Simulation summary

Compound	Case	Method	Remark	Result
amorphous HfO2 with 6.7 OH per nm²	reaction O-H* + Hf(NMe2)4 → O-Hf(NMe2)3* + HNMe2 (Hf(NMe2)4 = tetrakis(dimethylamido)hafnium) at a full inhibitor layer of aniline (bound by aniline + OH* → C6H6N* + H2O; 4.2 per nm²), less one molecule per cell,, 1.19 nm² cell	r2SCAN+rVV10	a surface atom is drawn up, over an unknown barrier; an unconfirmed saddle; one patch of a glass that a learned potential made	transition-state H–N distance (reacting atoms) 1.53 Å; transition-state Hf–O distance (reacting atoms) 2.67 Å; transition-state O–H distance (reacting atoms) 1.06 Å; transition-state Hf–N distance (reacting atoms) 2.18 Å
bare Ru(0001) surface	reaction [C5H6O2]H* + Hf(NMe2)4 → [C5H6O2]Hf(NMe2)3* + HNMe2 (Hf(NMe2)4 = tetrakis(dimethylamido)hafnium) at a full inhibitor layer of acetylacetone (enol) (bound by Hacac → C5H7O2* + ½ H2; 2.5 per nm²), 1.57 nm² cell	r2SCAN+rVV10	-	transition-state H–N distance (reacting atoms) 1.77 Å; transition-state Hf–O distance (reacting atoms) 2.71 Å; transition-state O–H distance (reacting atoms) 1.03 Å; transition-state Hf–N distance (reacting atoms) 2.11 Å
amorphous SiO2 with 4.1 OH/nm²	reaction O-H* + Ta(NMe2)5 → O-Ta(NMe2)4* + HNMe2 (Ta(NMe2)5 = pentakis(dimethylamido)tantalum) at a full inhibitor layer of acetic acid (bound by AcOH + OH* → C2H3O2* + H2O; 3.4 per nm²), 1.45 nm² cell	r2SCAN+rVV10	one patch of a glass that a learned potential made; the slab has a lower form	transition-state H–N distance (reacting atoms) 1.01 Å; transition-state Ta–O distance (reacting atoms) 2.58 Å; transition-state O–H distance (reacting atoms) 2.17 Å; transition-state Ta–N distance (reacting atoms) 2.97 Å
amorphous Si3N4 film surface with NH2 and NH site densities of 4.3 and 4.3 nm⁻², respectively	reaction [C4H10O3Si]H* + Hf(NMe2)4 → [C4H10O3Si]Hf(NMe2)3* + HNMe2 (Hf(NMe2)4 = tetrakis(dimethylamido)hafnium) at a full inhibitor layer of butyltrihydroxysilane (bound by Si(nBu)(OH)3 + NH2* → SiC4H11O3* + NH3; 3.4 per nm²), less one molecule per cell,, 1.16 nm² cell	r2SCAN+rVV10	an unconfirmed saddle; one patch of a glass that a learned potential made; the reference layer relaxed to a lower form; the slab has a lower form	transition-state H–N distance (reacting atoms) 1.51 Å; transition-state Hf–O distance (reacting atoms) 2.62 Å; transition-state O–H distance (reacting atoms) 1.06 Å; transition-state Hf–N distance (reacting atoms) 2.12 Å
Cu2O(100) with 5.6 bridging OH per 100 Å² (model for the native oxide on copper)	reaction O-H* + Hf(NMe2)4 → O-Hf(NMe2)3* + HNMe2 (Hf(NMe2)4 = tetrakis(dimethylamido)hafnium) at a full inhibitor layer of aniline (bound by aniline + OH* → C6H6N* + H2O; 4.2 per nm²), less one molecule per cell,, 1.43 nm² cell	r2SCAN+rVV10	-	transition-state H–N distance (reacting atoms) 1.07 Å; transition-state Hf–O distance (reacting atoms) 3.05 Å; transition-state O–H distance (reacting atoms) 1.58 Å; transition-state Hf–N distance (reacting atoms) 2.24 Å
bare TiN(100) slab	reaction RuCp2 → C10H9Ru* + H* (by C-H scission, with the H going to the surface's N; RuCp2 = bis(cyclopentadienyl)ruthenium) at a full inhibitor layer of aniline (bound by aniline → C6H6N* + ½ H2; 4.5 per nm²), less one molecule per cell,, 1.78 nm² cell	r2SCAN+rVV10	-	transition-state H–N distance (reacting atoms) 1.23 Å; transition-state C–H distance (reacting atoms) 1.54 Å; transition-state C–Ti distance (reacting atoms) 2.27 Å
hydroxylated m-ZrO2(-111) with 4.5 × 10¹⁴ bridging OH/cm²	reaction [C4H8O]H* + Hf(NMe2)4 → [C4H8O]Hf(NMe2)3* + HNMe2 (Hf(NMe2)4 = tetrakis(dimethylamido)hafnium) at a full inhibitor layer of butanal (bound by butanal + H* → C4H9O*; 3.0 per nm²), 1.33 nm² cell	r2SCAN+rVV10	-	transition-state H–N distance (reacting atoms) 2.40 Å; transition-state Hf–O distance (reacting atoms) 2.42 Å; transition-state O–H distance (reacting atoms) 0.97 Å; transition-state Hf–N distance (reacting atoms) 2.09 Å
bare Mo(110) surface	reaction [C6H5N]H* + Mo(NMe2)4 → [C6H5N]Mo(NMe2)3* + HNMe2 (Mo(NMe2)4 = tetrakis(dimethylamido)molybdenum) at a full inhibitor layer of aniline (bound by aniline → C6H6N* + ½ H2; 2.6 per nm²), 1.54 nm² cell	r2SCAN+rVV10	-	shorter forming-or-breaking H-N distance at the TS 1.22 Å; longer active H-N distance in the transition state 1.39 Å; shorter forming-or-breaking Mo-N distance at the TS 1.99 Å; longer active Mo-N distance in the transition state 2.35 Å
amorphous Al2O3 with 7.2 OH/nm²	reaction O-H* + Mo(NMe2)4 → O-Mo(NMe2)3* + HNMe2 (Mo(NMe2)4 = tetrakis(dimethylamido)molybdenum) at a full inhibitor layer of (dimethylamino)trimethylsilane (bound by SiMe3(NMe2) + H* → SiC3H9* + C2H7N; 2.7 per nm²), less one molecule per cell,, 1.11 nm² cell	r2SCAN+rVV10	its electronic state is in doubt; one patch of a glass that a learned potential made; the slab has a lower form	transition-state H–N distance (reacting atoms) 1.41 Å; transition-state Mo–O distance (reacting atoms) 2.24 Å; transition-state O–H distance (reacting atoms) 1.12 Å; transition-state Mo–N distance (reacting atoms) 2.24 Å